Computed values

formula	space group	functional	result
rhombohedral Li4Tm3YSe8	R-3m, rhombohedral	r²SCAN shifted to the HSE06 gap	n(0) 2.46; clamped-ion dielectric permittivity ε(∞) 6.04; refractive index at a wavelength of 589 nm 2.62; optical birefringence (λ → ∞) 0.106; Δn at 589 nm 0.146; optical absorption edge at 1 μm⁻¹ (direct transitions only) 3.62 eV
orthorhombic La3PuO8	Cmcm, orthorhombic	r2SCAN meta-GGA	me* 24.00 mₑ